Computed values

Formula  Space group  Method  Total magnetic moment per atom [μB/atom]
monoclinic Ru₂MoZrAs₂  P2₁/m, #11  DFT-PBEsol  0.00
cubic CaLi  Pm-3m, #221  DFT-PBEsol  0.00
monoclinic WV₂O₈  Cm, #8  DFT-r2SCAN  0.00
rhombohedral Hg₂CaSrO₄  R-3m, #166  DFT (LDA)  0.00